Computed values

SiO2(101) (α-cristobalite) with a surface hydroxyl density of 4.9 nm⁻² in the form of single silanols, etch step (*O)SiF3 + HF(g) + HF(g) → *OH + HF(g) + SiF4(g) (HF breaking the last Si-O back bond, with a second HF as the proton's relay; once the site has reacted with 2 HF), 1.63 nm² surface cell | ωB97M-V//r2SCAN+rVV10 (remark: r2SCAN+rVV10 missed its lab check on barriers; a higher saddle may lie on the way; the saddle covers only a later part of the step; the saddle covers only part of the step) | barrier for the reverse step, starting from the adsorbed products: 1.13 eV
unsaturated bond on a Si atom bonded to three other Si atoms, close to the interface of SiO2 on Si(001), model 3, 0.8 Å into the Si from interface 2, total charge 0, reaction: Si• + H2O → Si-OH + H | hybrid DFT (HSE06) (remark: one path at one site in one model; the bonds that change differ from those named; the released atom ends up bonded, not free; the products have a lower arrangement; not checked against measurements) | reverse energy barrier: 0.91 eV
a Si dangling bond (backed by three C) near the interface of SiO2 on the polar faces of 4H-SiC, 0.8 Å into the 4H-SiC from interface 1, the Si face, (0001), of 4H-SiC against SiO2, total charge +1, reaction: Si-H → H in one of that atom's back bonds | hybrid DFT (HSE06) (remark: one path at one site in one model; this method missed its lab check) | reverse energy barrier: 0.09 eV
otherwise saturated H/Si(110) surface, reaction SnH3* + H* → SnH2* + H2(g) (elimination from an adsorbed fragment; the group's H leaves with the other site's H) at two bonded surface atoms (Ge-SnH3 and Ge-H), 1.25 nm² supercell | HSE06-D3(BJ)//r2SCAN+rVV10 (remark: not checked against measurements; the path's product lies well above the lowest) | ΔE‡_rev (adsorbed products → TS): 0.19 eV
Ge(100)-(2×1) saturated with coadsorbed OH and H (one of each per dimer, OH in a same-side arrangement along the row), etch step (*Ge)2(*GeH)Ge(OH) + HBr(g) → (*Ge)2(*GeH)GeBr + H2O(g) (HBr replacing OH), reactive Ge, pre-reaction bond lengths O 1.80, Ge 2.44, Ge 2.45, Ge 2.52 Å, 1.80 Å bond broken, 1.28 nm² supercell | r2SCAN+rVV10 (remark: this method missed its lab check on barriers; a higher saddle may lie on the way; the saddle covers only a later part of the step; the saddle covers only part of the step) | ΔE‡_rev (adsorbed products → TS): 0.64 eV
mono-Cl-terminated Si(100)-(2×1) (one Cl bonded to each dimer atom), etch step (*Ge)2(*SiCl)SiCl + Cl(g) → (*Ge)(*SiCl)SiCl2 + *Ge• (Cl• breaking the Si-Ge back bond, from the Si side; Ge in place of two of the site's Si neighbours), 1.18 nm² surface cell | r2SCAN+rVV10 (remark: this method missed its lab check on barriers; its electronic state is in doubt; semilocal DFT tends to lower or remove radicals' barriers; the saddle covers only part of the step; the saddle may be that of another motion) | reverse activation barrier, E_a,rev: 1.31 eV
hydroxylated β-Ga2O3(010), with 5.8 terminal OH and 5.8 bridging OH per nm², reaction O-InEt2* + H2O → O-InEt(OH)* + C2H6 (co-reactant's ligand exchange; following O-H* + InEt3 → O-InEt2* + C2H6; the grafted In is bonded to one O and two OH of the surface), 1.37 nm² cell | ωB97M-V//r2SCAN+rVV10 (remark: r2SCAN+rVV10 missed its lab check on barriers; a higher saddle may lie on the way; a lower path may exist; the saddle covers only a later part of the step; the saddle covers only part of the step) | ΔE‡_rev (adsorbed products): 1.60 eV
H-terminated 4H-SiC(0001) (one H per surface Si atom), etch step (*C)SiH3 + H(g) → *C• + SiH4(g) (H• breaking the last Si-C back bond, from the Si side; once the site has reacted with 2 H2), 0.98 nm² surface cell | r2SCAN+rVV10 (remark: this method missed its lab check on barriers; a lower path may exist; may include the relief of strain in an etched pit; on the hexagonally stacked one of this polytype's two terraces; semilocal DFT tends to lower or remove radicals' barriers) | ΔE‡_rev (adsorbed products → TS): 2.38 eV
pristine GaAs(110), etch step *GaF + F2(g) → *GaF-F + F (on 1 As), where F is shared with Ga (F2 splitting its F-F bond; once the site has reacted with 1 F2), 1.35 nm² surface cell | rev-vdW-DF2//r2SCAN+rVV10 (remark: not checked against measurements; a barrierless path may exist; a higher saddle may lie on the way; a lower path may exist; the molecule first splits at other atoms; the saddle covers only a later part of the step; the saddle covers only part of the step) | reverse activation barrier: 0.03 eV
a Ga dangling bond (backed by two As and one O) near the interface of Al2O3 on cation-terminated In0.5Ga0.5As(001), 0.5 Å into the In0.5Ga0.5As from interface 1, the upper cation-terminated (001) face of In0.5Ga0.5As against Al2O3, total charge 0, reaction: among the atoms of Ga-H + HCl, a step that breaks Cl-H and forms In-Cl, Al-O and H-H | hybrid DFT (HSE06) (remark: one path at one site in one model; a more direct path may be much lower; the H2 is bound to the site; an end point may not be fully relaxed; the products have a lower arrangement; not checked against measurements) | reverse energy barrier: 0.10 eV